Computed values

PBE+U gives Mn3FeCu3O8 (P-1) a formation energy per atom of -1.46 eV per atom.
MACE-MPA-0 (machine-learned potential) gives tetragonal Fe2 S1 Se1 (P4mm, no. 99) (remark: doubtful: it includes the strain energy of another functional's geometry) a formation energy per atom of -0.40 eV per atom.
EAM (force field) gives Fe6Co5Ni (Cmmm) (-0.5% biaxial strain in the (001) plane) a strain energy per atom of 0.202 meV/atom and a mean in-plane normal stress in the tension-positive convention of -0.566 GPa.
GGA-PBE predicts that monoclinic Ag2 In2 S1 Se3 (C2, no. 5) (uniaxial [100] strain of -2.25%) has a volume of 28.5 A^3/atom.
GGA-PBEsol gives D022 VAl3 a density of states N(E) averaged over approximately EF ± 0.2 eV of 0.211 states/eV per atom and an average Fermi velocity of 2.153 10⁵ m/s.
LAK gives SiGe5N8 (Pm) (+3% biaxial strain in the (001) plane, other dimensions held) an electron effective mass of 0.27 m_e.
HSE06@PBE predicts that tetragonal Mo1 O6 W1 (P4mm, no. 99) (uniaxial [100] strain of +1.5%) has a calculated energy gap of 1.80 eV.
PBE0 gives rhombohedral Pb4 S3 Se1 (R-3m, no. 166) (-2.4% strain along [0001], no Poisson relaxation) a calculated lowest direct bandgap of 1.352 eV.